Computed values

According to GGA-PBEsol, Fe7Pt8Ni [Cmmm, No. 65] has a density of states N(E) averaged over approximately EF ± 0.4 eV of 0.876 states/eV per atom, a spin polarization near the Fermi level of -32.98 % and a maximum atom-resolved spin moment of 2.902 μ_B.

According to LDA, Nb2CrB2 [P4/mbm, No. 127] has a density of states N(E) averaged over approximately EF ± 0.2 eV of 0.363 states/eV per atom.

According to SCAN, rutile VO2 [P42/mnm] has a total magnetic moment per atom of 0.3 Bohr magnetons per atom.

At the rev-vdW-DF2 level, ZnAl2P2I2 [R3m, No. 160] shows a density of states N(E) averaged over approximately EF ± 0.4 eV of 0.339 states/eV per atom.

According to r²SCAN, Nb2TaVO8 [Cmm2, No. 35] (remark: not the ground state) has a density of states N(E) averaged over approximately EF ± 0.4 eV of 0.300 states/eV per atom, a spin polarization near the Fermi level of 69.08 % and a maximum atom-resolved spin moment of 1.899 μ_B.

Experimentally, NaTaO3 (orthorhombic, Pnma) has a band gap of 4.1 eV (direct). At the GGA-PBE level, NaTaO3 [Amm2] shows a theoretical minimum direct energy gap of 3.113 eV.

At the r²SCAN level, RuWCrN3 [P3m1] shows a density of states N(E) averaged over approximately EF ± 0.2 eV of 0.552 states/eV per atom.

At the GGA-PBEsol level, ordered Ga0.5In0.5As0.25Sb0.75 [Pm, No. 6] shows an average nearest-neighbor distance at the 4-coordinate In site of 2.750 Å.

According to r²SCAN, HfSiC2 [P3m1] (-2% uniaxial strain along [0001]) has an electron effective mass m* of 0.32 m_0.

According to PBE+U, Ba2TiSnO6 [P4/mmm] has a theoretical minimum direct energy gap of 1.756 eV.

At the GGA-PBEsol level, SrCuHfO4 [I4mm, No. 107] (at 5 GPa) shows a relative volume change of -3.058 %.

According to GGA-PBEsol, Zn2Sn3O8 [P63mc, No. 186] (-1% biaxial strain in the (0001) plane) has a theoretical minimum direct energy gap of 1.442 eV.

At the LDA level, ordered Sc0.5Al0.5N [P4/mmm, No. 123] (+1.6% biaxial strain in the (110) plane) shows a lowest ω_opt(Γ) (< 0 if imaginary) of 105.8 cm^-1.

At the GGA-PBEsol level, Hf2Ti2CrC5 [R-3m, No. 166] (+2% biaxial strain in the (0001) plane) shows a V/N of 11 Å³ per atom.

According to PET-MAD-S 1.6 (machine-learned potential), ordered Cd0.5Mg0.5Te [P3m1, No. 156] (-0.8% biaxial strain in the (0001) plane) has a total energy per atom referenced to zero strain of 0.891 meV per atom and a mean biaxial stress (tension positive) of -0.520 GPa.

At the GGA-PBE level, ordered W0.75Mo0.25Se2 [Pmm2, No. 25] (remark: doubtful: it includes the strain energy of another functional's geometry) shows a formation energy of -0.6 eV atom⁻¹.